Computed values

PBEsol predicts that MgLu2O4 (space group I4/mmm) (on the lattice of MgLa2O4) has a hole mass (harmonic mean over directions) of 1.233 m_e. LDA predicts that Cu1 Ni1 O2 (space group Pmmm, no. 47) has a density of states within about 0.4 eV of the Fermi level of 0.618 states/eV per atom and a largest spin moment on one atom of 1.239 μB. r2SCAN gives Cr1 Mo1 O6 (space group P4mm, no. 99) (remark: doubtful: it relaxed to a cell whose proportions differ from the given one's by over 8%) a formation energy of -1.72 eV per atom. r2SCAN gives S3 Se1 Sn1 V1 (space group P3m1, no. 156) (sheared by +2.4% between the [11-20] and [1-100] axes) a density of states within about 0.2 eV of the Fermi level of 0.219 states/eV per atom, a spin polarisation near the Fermi level of 83.92 % and a largest spin moment on one atom of 1.350 μB. PBEsol predicts that a 2D sheet of Ca1 I2 has a mean distance to the nearest neighbour of 3.110 Å, a height between the outermost atoms of 3.527 Å, a lattice constant a of 4.438 Å and a mean distance from the Ca site to its 6 nearest neighbours of 3.110 Å. Measurements on TiO2 (I41/amd) find a static permittivity of 31 (anatase). PBEsol gives anatase TiO2 (space group I4_1/amd, no. 141) a static dielectric constant of 48.6. GFN1-xTB (tight binding) gives Mo2SSe3 (space group P-6m2) (-0.75% biaxial strain in the (0001) plane) (remark: doubtful: it relaxed to a cell whose proportions differ from the given one's by over 8%) an electron effective mass of 1.67 electron masses. PBE gives Cl6 Cs2 Pb1 Sn1 (space group P4/mmm, no. 123) a volume of 36.7 Å³ per atom.